Calculated properties

Crystal, System, Functional, Remark, Atoms-in-molecules charge on the reacting silicon atom in the transition structure [e], Atoms-in-molecules charge on the reacting fluorine atom in the transition structure [e]
amorphous SiO2 with 1.4 free OH per nm², "etch step (*O)SiF3 + HF(g) → *OH + SiF4(g) (HF breaking the last Si-O back bond, with a neighbouring group of the surface as the proton's relay; once the site has reacted with 2 HF), at the Si that starts bonded to F at 1.56, F at 1.57, F at 1.58 and O at 1.59 Å, whose 1.59 Å bond breaks, 1.45 nm² cell", r2SCAN+rVV10, "one patch of a glass that a learned potential made; one site of one small amorphous model; the saddle covers only a later part of the step; the surface is metastable, as it has a lower form; charges from the smooth valence density", 3.30, -0.83